- InSbTe3, sheet, +3.2% biaxial strain in its plane: PBEsol (remark: doubtful) ionisation energy 5.44 eV
- MgZn2In2O6 (R3m), biaxially strained by +0.8% in the (0001) plane: PBEsol strain perpendicular to the (0001) plane -0.682 %
- ordered WSe1.5S0.5, sheet: HSE06@PBE calculated direct band gap 2.142 eV
- ordered Zr0.5Ti0.5Si (Pmm2): PET-OMAD-S (machine-learned potential) (remark: doubtful; without LO-TO splitting) highest-frequency Γ mode without LO–TO splitting 366 cm^-1
- Ca2ZrTiO6 (P4/mmm): PBEsol bulk modulus K 177 GPa
- Ba2TaTiO6 (P4/mmm): r²SCAN electronic DOS in a window of about ±0.2 eV centered on the Fermi energy 0.229 states/eV per atom
- Li2TaNbO6 (R3), -1.5% uniaxial strain along [0001]: HSE06@PBE calculated band gap 5.49 eV
- ZrSe2, sheet: r²SCAN ionisation energy 6.02 eV